DFT results

Calculations on TiSn2S6 in P-3m1 (+1.6% biaxial strain in the (0001) plane) with PBE+D3(BJ) yield an average volume per atom of 21.6 Å³/atom.